{"compound": "Re4Si7", "space_group": "Cm", "method": "DFT-HSE06", "theoretical energy gap [eV]": 0.52, "observed": "ReSi1.75 (alloy): band gap = 0.16 eV (single crystal, thermal gap from resistivity slope above 300 K, current along a, intrinsic resistivity)"}
{"compound": "CsRb2PaO4", "space_group": "C2/m, #12", "method": "DFT-r2SCAN", "shear modulus G [GPa]": 22.7, "Young's modulus [GPa]": 56.4, "transverse contraction ratio": 0.24, "density ρ [g/cc]": 5.85, "bulk modulus [GPa]": 30.1, "elastic anisotropy (universal index)": 2.4}
{"compound": "Cs2Zn(N3)4", "space_group": "Pca21, #29", "method": "DFT-r2SCAN", "shear modulus G [GPa]": 5.6, "Young's modulus [GPa]": 14.6, "transverse contraction ratio": 0.31, "density ρ [g/cc]": 3.01, "bulk modulus [GPa]": 11.6, "elastic anisotropy (universal index)": 2.0}
{"compound": "AlGeSe3", "space_group": "P-31m, #162", "method": "r²SCAN+rVV10 shifted to the HSE06 gap", "real part of the refractive index at 589 nm with the electric field perpendicular to c": 3.31, "refractive index along the c axis at 589 nm": 2.69}